Simulation summary

At the rev-vdW-DF2//r²SCAN+rVV10 level, an initially uncovered monoclinic-phase ZrO2 (-111) facet following adsorption of 1.5 HCl per square nanometre (simulation cell with a 1.33 nm² cross-section parallel to the surface) shows a shift of the vacuum level from the unmodified surface (against the potential deep in the slab) of 0.15 eV.

According to HSE06//r²SCAN+rVV10, (010)-oriented α-phase MoO3 (initially adsorbate-free) with 2 Cl substituted per O removed, at 3.1 O removed per nm² (simulation cell with a 1.29 nm² cross-section parallel to the surface) (remark: a rebuilt layer, which a real surface needn't reach; the slab may be too thin) has a shift of the vacuum level from the unmodified surface (against the potential deep in the slab) of -0.70 eV.

At the r²SCAN+rVV10 level, initially bare α-Al2O3(0001), after replacing 10.2 O per nm² by S (simulation cell with a 1.37 nm² cross-section parallel to the surface) (remark: a rebuilt layer, which a real surface needn't reach) shows a shift of the vacuum level from the unmodified surface (against the potential deep in the slab) of 2.28 eV.

At the HSE06//r²SCAN+rVV10 level, initially bare diamond(100), with symmetric dimers (2×1), after adsorbing 1.0 HF per nm² (simulation cell with a 1.01 nm² cross-section parallel to the surface) (remark: r2SCAN+rVV10 missed its lab check on level shifts; r2SCAN+rVV10's magnetism here may be an artefact) shows a shift of the vacuum level from the unmodified surface (against the potential deep in the slab) of -0.04 eV.

At the rev-vdW-DF2//r²SCAN+rVV10 level, monolayer-H-terminated 4H-SiC(000-1), one H per surface C atom, after adsorbing 2.0 H per nm² (simulation cell with a 0.98 nm² cross-section parallel to the surface) (remark: a rebuilt layer, which a real surface needn't reach; on the hexagonally stacked one of this polytype's two terraces; r2SCAN+rVV10 missed its lab check on level shifts) shows a shift of the vacuum level from the unmodified surface (against the potential deep in the slab) of 0.22 eV.

According to HSE06//r²SCAN+rVV10, the initially bare rutile GeO2(110) surface at HBr coverage of 0.9 nm⁻² (simulation cell with a 1.07 nm² cross-section parallel to the surface) (remark: sensitive to the slab's thickness) has a shift of the vacuum level from the unmodified surface (against the potential deep in the slab) of -0.14 eV.

According to r²SCAN+rVV10, initially bare tetragonal SrTiO3(001), SrO-ended, after replacing 7.4 O per nm² by 2 F each (1.21 nm² cell) (remark: a rebuilt layer, which a real surface needn't reach) has a shift of the vacuum level from the unmodified surface (against the potential deep in the slab) of 2.87 eV.

At the rev-vdW-DF2//r²SCAN+rVV10 level, Ge(111) with a full H monolayer, one per outermost Ge, plus 1.6 adsorbed O per nm² (simulation cell with a 1.25 nm² cross-section parallel to the surface) (remark: r2SCAN+rVV10 missed its lab check on level shifts) shows a shift of the vacuum level from the unmodified surface (against the potential deep in the slab) of 0.14 eV.

According to RPBE//r²SCAN+rVV10, the clean (001) surface of anatase TiO2 with 7.0 O nm⁻² exchanged for Br at a ratio of 2 Br per O (simulation cell with a 1.28 nm² cross-section parallel to the surface) (remark: a rebuilt layer, which a real surface needn't reach; the starting surface has a lower form) has a shift of the vacuum level from the unmodified surface (against the potential deep in the slab) of 0.94 eV.

According to RPBE//r²SCAN+rVV10, α-cristobalite SiO2(101) in reconstructed form, with surface NH2, after adsorption of 4.9 HCl per nm² (simulation cell with a 1.63 nm² cross-section parallel to the surface) (remark: the surface is metastable, as it has a lower form) has a shift of the vacuum level from the unmodified surface (against the potential deep in the slab) of 2.25 eV.

At the rev-vdW-DF2//r²SCAN+rVV10 level, 7.5 HBr nm⁻² on initially bare hexagonal La2O3(0001) (simulation cell with a 1.20 nm² cross-section parallel to the surface) (remark: a rebuilt layer, which a real surface needn't reach) shows a shift of the vacuum level from the unmodified surface (against the potential deep in the slab) of 1.05 eV.

According to RPBE//r²SCAN+rVV10, rearranged, initially bare β-Si3N4(0001) with 4.0 N/nm² each replaced by 3 Br (simulation cell with a 1.50 nm² cross-section parallel to the surface) (remark: a rebuilt layer, which a real surface needn't reach) has a shift of the vacuum level from the unmodified surface (against the potential deep in the slab) of 0.17 eV.

At the RPBE//r²SCAN+rVV10 level, silicon (111) surface, initially bare with a (2×2) adatom and rest-atom structure, with 11.7 × 10¹⁴ Br atoms/cm² adsorbed (simulation cell with a 1.53 nm² cross-section parallel to the surface) (remark: a rebuilt layer, which a real surface needn't reach; r2SCAN+rVV10 missed its lab check on level shifts; this coverage is unstable against its neighbours, or a lower structure was missed) shows a shift of the vacuum level from the unmodified surface (against the potential deep in the slab) of 0.69 eV.

At the rev-vdW-DF2//r²SCAN+rVV10 level, H-capped Si0.5Ge0.5(100)-(2×1) (one H per dimer atom) after uptake of 2.4 HCl per nm² (simulation cell with a 1.23 nm² cross-section parallel to the surface) (remark: a rebuilt layer, which a real surface needn't reach; one random arrangement of the alloy; r2SCAN+rVV10 missed its lab check on level shifts) shows a shift of the vacuum level from the unmodified surface (against the potential deep in the slab) of 0.32 eV.

According to RPBE//r²SCAN+rVV10, initially clean GaAs(110) with 6.7 adsorbed HBr molecules per nm² (simulation cell with a 1.35 nm² cross-section parallel to the surface) (remark: a rebuilt layer, which a real surface needn't reach; r2SCAN+rVV10 missed its lab check on level shifts) has a shift of the vacuum level from the unmodified surface (against the potential deep in the slab) of -0.31 eV.

At the RPBE//r²SCAN+rVV10 level, an initially uncovered monoclinic-phase WO3 (001) facet following adsorption of 1.8 HBr per square nanometre (simulation cell with a 1.08 nm² cross-section parallel to the surface) shows a shift of the vacuum level from the unmodified surface (against the potential deep in the slab) of -0.02 eV.

According to RPBE//r²SCAN+rVV10, initially adsorbate-free bixbyite Y2O3(111) with 0.5 O per nm² swapped for S (simulation cell with a 1.94 nm² cross-section parallel to the surface) has a shift of the vacuum level from the unmodified surface (against the potential deep in the slab) of 0.33 eV.

At the r²SCAN+rVV10 level, GaN(10-10), with one NH2 on each top Ga and one H on each top N, after adsorbing 6.1 HCl per nm² (0.99 nm² cell) shows a shift of the vacuum level from the unmodified surface (against the potential deep in the slab) of 1.14 eV.

According to RPBE//r²SCAN+rVV10, initially bare amorphous InGaZnO4, after adsorbing 7.7 HCl per nm² (1.16 nm² cell) (remark: a rebuilt layer, which a real surface needn't reach; one patch of a glass that a learned potential made) has a shift of the vacuum level from the unmodified surface (against the potential deep in the slab) of 0.48 eV.

According to RPBE//r²SCAN+rVV10, F-covered AlN(10-10) at a coverage of 6.5 F atoms/nm², starting from the clean surface (simulation cell with a 0.93 nm² cross-section parallel to the surface) (remark: a rebuilt layer, which a real surface needn't reach) has a shift of the vacuum level from the unmodified surface (against the potential deep in the slab) of 1.66 eV.

According to HSE06//r²SCAN+rVV10, I-covered InP(110) at a coverage of 2.7 I atoms/nm², starting from the clean surface (simulation cell with a 1.47 nm² cross-section parallel to the surface) (remark: a rebuilt layer, which a real surface needn't reach; r2SCAN+rVV10 missed its lab check on level shifts) has a shift of the vacuum level from the unmodified surface (against the potential deep in the slab) of 0.76 eV.